- Ti3Cu2O (P4132), (001) surface, 5.0 Å film: PBEsol electronic density of states near the Fermi level (within about 0.2 eV) 1.004 states/eV per atom